Within transition-state theory on HSE06-D3(BJ)//r²SCAN+rVV10, HfCl4 adsorbed on a full inhibitor layer of acetic acid (bound by AcOH + OH* → C2H3O2* + H2O; 0.7 per nm²) on methylated amorphous SiO$_{2}$ with 2.8 Si-CH$_{3}$/nm² and 1.4 OH/nm² (model of SiOCH) (1.45 nm² cell, gas at 10 Pa) (remark: not checked against measurements; one patch of a glass that a learned potential made; the slab may have a lower form; with estimated vibrations) is found to have a lg θ$_{eq}$ for molecular adsorption at 250 °C, with no reactions considered of -2.0.